First-principles data

Within r²SCAN+rVV10, the band of the C-C stretch of CH bonded to two C and Hf (mixed with the bend of CH bonded to two C and Hf; C-C stretch of CH3 bonded to C; the 3rd highest in wavenumber of 3 such; 2 modes per cell) at the reacting site after the step O-H* + Hf(MeCp)2Me(OMe) → O-Hf(MeCp)2Me* + MeOH on OH-terminated α-cristobalite SiO$_{2}$(101) with 4.9 single Si-OH groups per nm² (1.6 nm² cell) (remark: not checked against measurements; the product may have lower forms) is found to have an infrared intensity per cell for polarization perpendicular to the surface of 0.1 km/mol.